{"compound": "gas-phase electron–WOCl collision process yielding the WCl⁺ fragment ion, a neutral O atom and 2 free electrons", "method": "B2GP-PLYP-D3(BJ)//ωB97X-D3(BJ)", "remark": "not checked against measurements", "reaction threshold energy from thermochemistry at 0 K [eV]": 15.62}
{"compound": "the gas-phase dissociative ionization e⁻ + Al(CF3)2 → Al(CF3)⁺ + CF3 + 2 e⁻", "method": "CCSD(T)//ωB97X-D3(BJ)", "remark": "not checked against measurements", "reaction threshold energy from thermochemistry at 0 K [eV]": 10.37}
{"compound": "gas-phase dissociative electron attachment e⁻ + S(OH)(OEt) → S(OEt)⁻ + OH", "method": "ωB97M-V//ωB97X-D3(BJ)", "remark": "not checked against measurements", "reaction threshold energy from thermochemistry at 0 K [eV]": 1.48}
{"compound": "gas-phase dissociative electron attachment e⁻ + AcOEt → CH3C(O)OCH2 + CH3⁻", "system": "parent molecule: ethyl acetate", "method": "B2GP-PLYP-D3(BJ)//ωB97X-D3(BJ)", "remark": "not checked against measurements; a structure keeps a stray imaginary mode", "reaction threshold energy from thermochemistry at 0 K [eV]": 3.74}